With r2SCAN, we obtain for elpasolite Cs$_2$F$_6$InK a volume of 20 Å³ per atom.